{"formula": "a-Si3N4 (F: 4.3 nm⁻², NH: 4.3 nm⁻²)", "case": "reaction N-H* + Hf(NEtMe)4 → N-Hf(NEtMe)3* + HNEtMe (Hf(NEtMe)4 = tetrakis(ethylmethylamido)hafnium), 1.16 nm² cell", "xc": "optB88-vdW//r2SCAN+rVV10", "remark": "not checked against measurements; its edge-sharing tetrahedra may be unusually reactive; one patch of a glass that a learned potential made; the slab has a lower form", "E(adsorbed products) − E(separated reactants) [eV]": -1.83, "ΔE, separated reactants → separated products [eV]": -1.22, "ΔE_des (gaseous product) [eV]": 0.61}
{"formula": "amorphous SiO2 film surface with an areal OH density of 4.1/nm²", "case": "reaction O-[C3H9Si]* + GaMe3 → O-GaMe2* + [C3H9Si]Me (GaMe3 = trimethylgallium) at a full inhibitor layer of (dimethylamino)trimethylsilane (bound by SiMe3(NMe2) + H* → SiC3H9* + C2H7N; 2.8 per nm²), less one molecule per cell,, 1.45 nm² cell, gas at 10 Pa", "xc": "transition-state theory on ωB97M-V//r2SCAN+rVV10", "remark": "not checked against measurements; one patch of a glass that a learned potential made; the slab has a lower form; with estimated vibrations", "log10 of the forward rate constant from the adsorbed state (s⁻¹) at 250 °C": -8.4}
{"formula": "bare Cu(111)", "case": "reaction C8H17S* + H2 → OctSH + H* at a full inhibitor layer of 1-octanethiol (bound by OctSH → C8H17S* + ½ H2; 6.1 per nm²), 1.48 nm² cell, gas at 10 Pa", "xc": "transition-state theory on optB88-vdW//r2SCAN+rVV10", "remark": "r2SCAN+rVV10 missed its lab check on layers' densities and losses", "Arrhenius-form activation energy for release of the gaseous product from the surface at 250 °C [eV]": 1.73, "log10 of the desorption rate constant of the gaseous product in s⁻¹ at 250 °C": 3.7}
{"formula": "amorphous Al2O3 film surface with an areal OH density of 7.2/nm²", "case": "reaction O-[C3H9Si]* + ZnEt2 → O-ZnEt* + [C3H9Si]Et (ZnEt2 = diethylzinc) at a full inhibitor layer of (dimethylamino)trimethylsilane (bound by SiMe3(NMe2) + H* → SiC3H9* + C2H7N; 2.7 per nm²), 1.11 nm² cell, gas at 10 Pa", "xc": "transition-state theory on optB88-vdW//r2SCAN+rVV10", "remark": "not checked against measurements; one patch of a glass that a learned potential made; the slab has a lower form; with estimated vibrations", "log10 of the net turnover frequency in s⁻¹ at 150 °C, neglecting competing reactions": -16.0, "log10 of the net turnover frequency in s⁻¹ at 250 °C, neglecting competing reactions": -13.2, "log10 of the net turnover frequency in s⁻¹ at 350 °C, neglecting competing reactions": -11.2}
{"formula": "amorphous HfO2 film surface with an areal OH density of 6.7/nm²", "case": "reaction O-H* + GaMe3 → O-GaMe2* + CH4 (GaMe3 = trimethylgallium) at a full inhibitor layer of (dimethylamino)trimethylsilane (bound by SiMe3(NMe2) + H* → SiC3H9* + C2H7N; 2.5 per nm²), less one molecule per cell,, 1.19 nm² cell, gas at 10 Pa", "xc": "transition-state theory on r2SCAN+rVV10", "remark": "not checked against measurements; one patch of a glass that a learned potential made; with estimated vibrations", "Arrhenius E_a of the reaction from the adsorbed state at 250 °C [eV]": 0.32, "lg(A/s⁻¹) for the forward reaction of the adsorbed reactant, T = 250 °C": 13.1, "log10 of the forward rate constant from the adsorbed state (s⁻¹) at 250 °C": 10.0, "decadic logarithm of the reverse reaction rate constant, k in s⁻¹, at 250 °C": -6.2, "Arrhenius-form activation energy for release of the gaseous product from the surface at 250 °C [eV]": 0.15, "log10 of the frequency factor for desorption of the gaseous product in s⁻¹ at 250 °C": 12.6}
{"formula": "clean W(110)", "case": "reaction MoO2Br2 → MoO2Br* + Br* at a full inhibitor layer of butanethiol (bound by BuSH → C4H9S* + ½ H2; 6.1 per nm²), 1.48 nm² cell, gas at 10 Pa", "xc": "transition-state theory on optB88-vdW//r2SCAN+rVV10", "remark": "not checked against measurements; from a constrained structure, not a true saddle; the inhibitors move aside, over an unknown barrier; the top may be a constrained point on the way into the layer; with estimated vibrations", "decadic logarithm of the reverse reaction rate constant, k in s⁻¹, at 400 °C": -5.4, "lg of the reactive collision probability at the surface at 400 °C": -22.4}
{"formula": "bare TiN(100)", "case": "MoO2Cl2 adsorbed on a full inhibitor layer of 1-octanethiol (bound by OctSH → C8H17S* + ½ H2; 5.6 per nm²), less one molecule per cell,, 1.78 nm² cell", "xc": "transition-state theory on optB88-vdW//r2SCAN+rVV10", "remark": "not checked against measurements; the adsorbed precursor has a lower state, perhaps behind a barrier; the reference layer relaxed to a lower form; with estimated vibrations", "log10 of the first-order rate constant for molecular desorption in s⁻¹ at 250 °C": 12.4}
{"formula": "hydroxylated monoclinic ZrO2(-111), with 4.5 bridging OH per nm², carrying the product of Ru(acac)2(CO)2 → Ru(acac)(CO)2* + acac*", "case": "reaction Ru(acac)(CO)2* + H2 → RuH(CO)2* + Hacac, 1.33 nm² cell, gas at 10 Pa", "xc": "transition-state theory on ωB97M-V//r2SCAN+rVV10", "remark": "not checked against measurements; a higher saddle may lie on the way; the precursor's own reaction is doubtful", "Arrhenius E_a of the reaction from the adsorbed state at 250 °C [eV]": 1.41, "log10 of the forward rate constant from the adsorbed state (s⁻¹) at 250 °C": -3.3, "decadic logarithm of the reverse reaction rate constant, k in s⁻¹, at 250 °C": 12.1, "lg of the reactive collision probability at the surface at 250 °C": -15.8}
{"formula": "hydroxyl-covered wurtzite ZnO(0001) (bridging OH coverage 5.6 nm⁻²)", "case": "MoO2Cl2 adsorbed on a full inhibitor layer of aniline (bound by aniline + OH* → C6H6N* + H2O; 4.9 per nm²), 1.44 nm² cell", "xc": "optB88-vdW//r2SCAN+rVV10", "remark": "not checked against measurements; the polar slab has an unscreened field", "molecular E_ads, negative for exothermic adsorption [eV]": -0.45}
{"formula": "Ru(0001), with a quarter layer of O in hcp hollows (2×2)", "case": "reaction Ru(tmm)(CO)3 → C7H5O3Ru* + H* (by C-H scission, on the surface's metal atoms; Ru(tmm)(CO)3 = tricarbonyl(trimethylenemethane)ruthenium) at a full inhibitor layer of aniline (bound by aniline → C6H6N* + ½ H2; 4.0 per nm²), 1.76 nm² cell", "xc": "rev-vdW-DF2//r2SCAN+rVV10", "remark": "not checked against measurements; includes a rearrangement of the surface; the inhibitors move aside, over an unknown barrier", "E(adsorbed products) − E(separated reactants) [eV]": 1.54}
{"formula": "disordered RuO2 layer on Ru(0001), with 3.8 OH per nm² (a model of ruthenium's native oxide)", "case": "dimethylbis(methylcyclopentadienyl)hafnium adsorbed, 1.57 nm² cell", "xc": "r2SCAN+rVV10", "remark": "one patch of a glass that a learned potential made", "change in the cell's dipole moment on adsorption (positive if its positive end points outward) [e Å]": 1.17, "work function change ΔΦ on adsorption [eV]": -1.34, "ΔE_ZPE of adsorption [eV]": 0.09, "entropy of adsorption in the harmonic approximation at 250 °C and 1 bar [J/(mol K)]": -225}
{"formula": "clean molybdenum (110) versus OH-terminated amorphous SiO2 (4.1 OH/nm²)", "case": "initial uptake of (1,3-cyclohexadiene)(p-cymene)ruthenium with no inhibitor, precursor at 10 Pa", "xc": "transition-state theory on rev-vdW-DF2//r2SCAN+rVV10 (no better than guessing on published processes)", "remark": "this method missed its lab check on sticking probabilities; first steps on ideal surfaces, not a film's selectivity; one patch of a glass that a learned potential made; the limits are for a further step that takes 1 s or no time; the slab has a lower form; this approach missed its lab check on selectivity; uptake on Mo(110) may be too high; uptake on SiO2 may be too low", "lower bound on log10(r_uptake on Mo(110) / r_uptake on SiO2) at 150 °C": 3.1, "lower bound on log10(r_uptake on Mo(110) / r_uptake on SiO2) at 250 °C": 3.9, "lower bound on log10(r_uptake on Mo(110) / r_uptake on SiO2) at 350 °C": 4.4, "upper limit of log10 of the uptake rate on Mo(110) over that on SiO2 at 150 °C": 9.8, "upper limit of log10 of the uptake rate on Mo(110) over that on SiO2 at 250 °C": 11.8, "upper limit of log10 of the uptake rate on Mo(110) over that on SiO2 at 350 °C": 12.4}
{"formula": "clean Mo(110)", "case": "reaction C4H7O* + H2 → C4H8O + H* at a full inhibitor layer of butanoic acid (bound by nPrCOOH → C4H7O* + O* + ½ H2; 3.9 per nm²), 1.54 nm² cell", "xc": "r2SCAN+rVV10", "remark": "the top comes before the co-reactant splits", "d_TS(H–C) of the bond formed in the reaction [angstrom]": 1.65, "H-H distance at the transition state, for a bond that the reaction breaks [angstrom]": 1.02, "lower bound on the saddle-point imaginary frequency [cm-1]": 663}
{"formula": "bare Co(0001)", "case": "reaction CoCp2 → Co(C5H5)* + C5H5* (CoCp2 = bis(cyclopentadienyl)cobalt) at a full inhibitor layer of acetic acid (bound by AcOH → C2H3O2* + ½ H2; 6.8 per nm²), less one molecule per cell,, 1.47 nm² cell", "xc": "optB88-vdW//r2SCAN+rVV10", "remark": "not checked against measurements; a structure isn't fully relaxed; from a constrained structure, not a true saddle; its electronic state is in doubt; the inhibitors move aside, over an unknown barrier", "activation barrier from the adsorbed state [eV]": 4.29}
{"formula": "amorphous WO3 with 4.1 OH per nm² (a model of tungsten's native oxide) versus amorphous SiO2 with 4.1 OH per nm²", "case": "initial uptake of (2,4-dimethylpentadienyl)(ethylcyclopentadienyl)ruthenium with no inhibitor, precursor at 10 Pa", "xc": "transition-state theory on HSE06-D3(BJ)//r2SCAN+rVV10 (no better than guessing on published processes)", "remark": "r2SCAN+rVV10 missed its lab check on sticking probabilities; first steps on ideal surfaces, not a film's selectivity; one patch of a glass that a learned potential made; the limits are for a further step that takes 1 s or no time; the slab has a lower form; this approach missed its lab check on selectivity; uptake on SiO2 is rough", "lower bound on log10 of the oxidized W:SiO2 uptake-rate ratio at 150 °C": -0.1, "upper bound on log10(r_ox-W/r_SiO2) at 150 °C": 7.9}
{"formula": "amorphous Ta2O5 with 4.7 OH per nm², carrying the product of O-H* + MoOF4 → O-MoOF3* + HF", "case": "H2 adsorbed, 1.27 nm² cell", "xc": "ωB97M-V//r2SCAN+rVV10", "remark": "not checked against measurements; one patch of a glass that a learned potential made; the precursor's own reaction is doubtful; the slab has a lower form", "molecular E_ads, negative for exothermic adsorption [eV]": -0.08}